Task: estimate the r²SCAN+D3(BJ) result for C6H8O4 (P1) (at 2 GPa) (remark: doubtful).
Answer: electron effective mass m* 2.56 m₀

Q: What does PBE0 give for BaPdS3 (P63/mmc)?
A: The theoretical band gap is 1.6 eV.

Task: estimate the HSE06 result for Sr10N4SeS3 (P1) (-3% biaxial strain in the (010) plane, other dimensions held).
Answer: theoretical minimum direct band gap 1.832 eV, reciprocal of the direction-averaged inverse hole effective mass 1.859 m₀, E_strain 19.19 meV atom⁻¹ and average in-plane stress (tensile positive) -4.284 GPa

Q: What does HSE06 give for M'-LuTaO4 (P2/c, #13) (-1% biaxial strain parallel to (100))?
A: The theoretical minimum direct band gap is 5.978 eV.

Task: estimate the SevenNet-l3i5 (machine-learned potential) result for IrCoSi (P4/nmm, #129).
Answer: min. optical phonon freq. at Γ (imag. as negative) 73.54 cm⁻¹

Task: estimate the LDA result for LiZrRhSn (F-43m, #216).
Answer: reciprocal of the direction-averaged inverse hole effective mass 0.941 m₀, modulus of rigidity (Hill average) 74.80 GPa, Young's modulus (Voigt–Reuss–Hill average) 191.8 GPa, c11 212.8 GPa and c12 113.7 GPa

Task: estimate the r²SCAN+D3(BJ)-ATM result for C4H5IN2O (P-1, #2) (-3% biaxial strain parallel to (010)).
Answer: electron effective mass m* 1.46 m₀

Task: estimate the PET-OMAD-S+D3(BJ) (machine-learned potential) result for Mg3Zn3Se4Te2 (P3m1).
Answer: modulus of rigidity (Hill average) 14.68 GPa, Young's modulus (Voigt–Reuss–Hill average) 40.28 GPa, c11 79.22 GPa, c12 40.63 GPa, c13 35.19 GPa and c33 90.16 GPa

Task: estimate the PBEsol result for Ba2SrIrS6 (Fm-3m, #225).
Answer: volume per atom 25 Å^3/atom

Task: estimate the PBEsol result for Zr4Cu3 (I4/mmm).
Answer: volume per atom 18 Å^3/atom

Task: estimate the r2SCAN result for Mg2CuAu3Zn10 (Cm, #8).
Answer: volume per atom 16 Å^3/atom

Q: What does r2SCAN give for TaV3Co4Si4 (Pm, #6)?
A: The DOS within ~0.4 eV of EF is 0.583 states/eV per atom.